DFT results

1. Ca1 O5 V2 in P2<sub>1</sub>/m: HSE06 (remark: doubtful) calculated largest energy gap near the Fermi level 3.136 eV
2. Cu1 Pt1 Te4 in P2/m, neutral Vac<sub>Cu</sub>, 48-atom cell: HSE06 DOS within ~0.4 eV of E<sub>F</sub> 0.397 states/eV per atom
3. C1 Ti2 in P-3m1, (11-20) slab, 9.1 Å film: GGA-PBEsol E<sub>vac</sub> − E<sub>F</sub> 3.33 eV
4. Bi8 Cu3 La4 in P-4m2, neutral Vac<sub>Cu</sub> (site 1 of 3), 30-atom cell, from the pure elements: LDA (remark: doubtful: it includes the strain energy of another functional's geometry) formation energy E<sub>f</sub> -0.06 eV
5. Ti4MoBi in C2/m, Pb substituting for Bi, 1 in 6: GGA-PBEsol DOS within ~0.4 eV of E<sub>F</sub> 0.903 states/eV per atom
6. Br4 Cs5 H1 in I4/mmm, (1 1 0) slab, 10.7 Å film: HISS+SOC electron affinity 0.87 eV
7. Co8 Cu1 in I4/mmm: SevenNet-l3i5 (machine-learned potential) Voigt–Reuss–Hill shear modulus 66.59 GPa, VRH Young's modulus 175.5 GPa, elastic stiffness c11 279.6 GPa, elastic stiffness c12 60.79 GPa, elastic stiffness c13 140.9 GPa, elastic stiffness c33 201.3 GPa
8. Ni1 Si1 Th1 in I4<sub>1</sub>md, (1 1 0) slab, 5.7 Å film: GGA-PBEsol E<sub>vac</sub> − E<sub>F</sub> 3.60 eV